PBE gives cubic AgCoY2 (Fm-3m, no. 225) a magnetic moment of 0.08 μB per atom.
r2SCAN predicts that monoclinic MoP2O7 (C2, no. 5) has a magnetic moment of 0.00 μB per atom.
r2SCAN gives monoclinic Hf6P2N (C2/m, no. 12) a magnetic moment of 0.00 μB per atom.
r2SCAN predicts that orthorhombic AgCrK4Sb2 (Pmma, no. 51) has a magnetic moment of 0.00 μB per atom.
r²SCANh gives RbInCrF4 (Cm) a magnetic moment of 0.00 μB per atom.
r²SCAN+rVV10 gives NaBeP (P-6m2) a magnetic moment of 0.00 μB per atom.
PBE predicts that tetragonal ScLiS2 (I41/amd, no. 141) has a magnetic moment of 0.00 μB per atom.
PBE gives NbRu (P4/mmm) a magnetic moment of 0.00 μB per atom.
r2SCAN predicts that rhombohedral FeK3Te2O9 (R-3m, no. 166) has a magnetic moment of 0.00 μB per atom.
PBE predicts that Ti3Cu (Pm-3m) has a magnetic moment of 0.00 μB per atom.
r2SCAN gives monoclinic RuNiSe4 (P21/c, no. 14) a magnetic moment of 0.00 μB per atom.
r²SCAN+U gives monoclinic CuNiO5S (C2/m, no. 12) a magnetic moment of 0.00 μB per atom.
r2SCAN gives monoclinic Au4Cu5O11 (C2, no. 5) (remark: the magnetic order is undecided) a magnetic moment of 0.00 μB per atom.
HSEsol gives SrAg2ZrSe4 (I222) a magnetic moment of 0.00 μB per atom.
PBE gives cubic VRb3S4 (I-43m, no. 217) a magnetic moment of 0.00 μB per atom.
r2SCAN gives tetragonal HgSrAsF (P4/nmm, no. 129) a magnetic moment of 0.00 μB per atom.